DFT results

rhombohedral GeSi13 in R3m, rhombohedral by PET-OMat-S (machine-learned potential) (remark: without LO-TO splitting) → top optical phonon 502 cm⁻¹
IrPdO4 in Cmmm, +0.75% biaxial strain in the (001) plane by r²SCAN → lowest optical phonon at the zone centre (negative if imaginary) -68.02 cm⁻¹
cubic Hf8CN in Fm-3m, cubic by SevenNet-l3i5 (machine-learned potential) → shear modulus (Hill average) 34.82 GPa, Young's modulus (Hill average) 94.77 GPa, elastic constant C11 178.1 GPa, elastic constant C12 81.14 GPa, elastic constant C44 27.85 GPa, Poisson's ratio (Hill average) 0.361
orthorhombic BaSeBr in Immm, orthorhombic, -4.5% [010] uniaxial strain by LDA → volume 33.4 Å³ per atom
orthorhombic AlBNP in Pmm2, orthorhombic by r2SCAN+D4 → volume 11.0 Å³ per atom
ZnYAl4 in Immm by SevenNet-l3i5 (machine-learned potential) → lowest optical phonon at the zone centre (negative if imaginary) 60.29 cm⁻¹
rhombohedral HfCoNiSi3 in R3m, rhombohedral by r²SCAN → density of states within about 0.2 eV of the Fermi level 0.313 states/eV per atom
trigonal Nb2W2CN3 in P3m1, trigonal by PBEsol+DMFT → largest lasting moment of a d shell in the paramagnet 0.082 μB, largest instantaneous moment of a d shell 1.650 μB, mass enhancement of the quasiparticles 1.065